Simulation summary

compound; symmetry; case; functional; remark; A_iso(¹⁷⁷Hf) [MHz]; ¹⁷⁷Hf anisotropic hyperfine parameter b (A∥ = a + 2b) [MHz]
hafnia; Pca21; Ta-for-Hf substitution adjacent to interstitial H (Ta_Hf–H_i), charge -1, spin 1/2, about C1 symmetry, nucleus: Hf with 7 O at 2.06 to 2.25 Å, 3.67 Å from the atom with the most spin; DD-PBE0 on HSE06 geometries; "hardly checked against measurements for such a metal; the electron may be partly the host's own; the isotropic part lacks core polarization"; 5.50; 0.39